DFT results

formula	space group	method	remark	dominant facet family's share of the equilibrium crystal shape (ECS) area [%]
Mn3FeGe2	Ibam	r2SCAN	55% if the elements aren't told apart	30